With PBEsol, we obtain for a (11-20)-oriented ordered ZnSe0.5Te0.5 surface (#156) (4.1 Å thin film) a surface energy γ of 0.3 J/m^2.
With revTPSS, we obtain for a (0 1 0)-oriented In2GaPAs2 surface (#8) (6.2 Å thin film) (remark: doubtful: it includes the strain energy of another functional's geometry) a surface energy γ of 0.6 J/m^2.
With PBE, we obtain for the (100) surface of HfTiO4 (P21) (14.8 Å film) a surface energy γ of 1.2 J/m^2.
Calculations on a (1 1 1)-oriented surface of awaruite (Ni3Fe) (8.1 Å thin film) with WC (remark: doubtful: it includes the strain energy of another functional's geometry) yield a surface energy γ of 2.3 J/m^2.
With MS2, we obtain for a (10-10)-oriented wurtzite AlN surface (13.6 Å thin film) (remark: doubtful: it includes the strain energy of another functional's geometry) a surface energy γ of 2.3 J/m^2.
Calculations on a (10-10)-oriented hcp Pb surface (#194) (17.9 Å thin film) with r²SCAN (remark: doubtful: this method may have relaxed the cell to another structure than the given one) yield a surface energy γ of 0.3 J/m^2. In the lab, Pb (Fm-3m) shows a mean surface energy of 0.61 J/m².
Calculations on the (010) surface of VTaSe4 (Cmmm) (8.9 Å film) with PBEsol (remark: doubtful: it includes the strain energy of another functional's geometry) yield a surface energy γ of 0.3 J/m^2.
With LDA, we obtain for the (100) surface of D022 TiAl3 (I4/mmm) (7.7 Å film) (remark: doubtful: it includes the strain energy of another functional's geometry) a surface energy γ of 2.1 J/m^2.